Calculated properties

| formula | case | method | remark | anharmonicity-corrected wavenumber (Morse model) [1/cm] |
|---|---|---|---|---|
| SiO2(101) (α-cristobalite, 4.9 single silanols/nm²) | band of the O-H stretch of weakly hydrogen-bonded OH bonded to Si (the higher in wavenumber of 2 such; 2 modes per cell) at the reacting site before the step O-HfCl3* + N2H4 → O-HfCl2(NHNH2)* + HCl (earlier: HfCl4 binds at O-H and loses Cl as HCl), simulation cell of 1.6 nm² | r2SCAN+rVV10 | such values missed their lab check in r2SCAN+rVV10; rough for a hydrogen-bonded group | 3589 |
| amorphous Si3N4 with 4.3 NH2/nm² and 4.3 NH/nm² | band of the N-H stretch of weakly hydrogen-bonded NH bonded to two Si (one mode per cell), simulation cell of 1.2 nm² | r2SCAN+rVV10 | such values missed their lab check in r2SCAN+rVV10; one small patch, and a learned potential made the glass; rough for a hydrogen-bonded group | 3290 |
| hydroxylated α-Al2O3(0001) (15.3 bridging OH/nm²) | band of the O-H stretch of hydrogen-bonded OH bonded to two Al (2 modes per cell) at the reacting site before the step O-H* + MoCl5 → O-MoCl4* + HCl, simulation cell of 1.4 nm² | r2SCAN+rVV10 | such values missed their lab check in r2SCAN+rVV10; rough for a hydrogen-bonded group | 3372 |
| AlN(0001) surface with 75% of the surface Al sites terminated by OH and 25% by H2O | band of the O-H stretch of weakly hydrogen-bonded OH bonded to Al (the higher in wavenumber of 2 such; one mode per cell), simulation cell of 1.0 nm² | r2SCAN+rVV10 | the slab has an unscreened polarization field; noisy force constants; rough for a hydrogen-bonded group | 3623 |
| hydroxylated m-HfO2(-111) (2.3 terminal OH and 2.3 μ-OH per nm²) | band of the O-H stretch of hydrogen-bonded OH bonded to two Hf (2 modes per cell) at the reacting site before the step OH* + EtSH → SEt* + H2O, simulation cell of 1.3 nm² | r2SCAN+rVV10 | such values missed their lab check in r2SCAN+rVV10; rough for a hydrogen-bonded group | 2811 |
| GaN(0001) surface with 75% of the surface Ga sites terminated by OH and 25% by H2O | band of the O-H stretch of hydrogen-bonded OH2 bonded to Ga (the 2nd highest in wavenumber of 5 such; one mode per cell), simulation cell of 1.0 nm² | r2SCAN+rVV10 | the slab has an unscreened polarization field; rough for a hydrogen-bonded group | 2672 |
| amorphous InGaZnO4 with 6.9 OH per nm² | band of the O-H stretch of hydrogen-bonded OH bonded to Ga and In (one mode per cell), 1.2 nm² cell | r2SCAN+rVV10 | such values missed their lab check in r2SCAN+rVV10; one small patch, and a learned potential made the glass; rough for a hydrogen-bonded group | 3110 |
| 4H-SiC(0001) with 1 ML of OH atop the surface Si atoms | band of the O-H stretch of weakly hydrogen-bonded OH bonded to Si (one mode per cell) at the reacting site after the step O-H* + SiMe3(NMe2) → O-SiMe3* + HNMe2, simulation cell of 1.0 nm² | r2SCAN+rVV10 | an idealized termination; the product may have lower forms; rough for a hydrogen-bonded group | 3494 |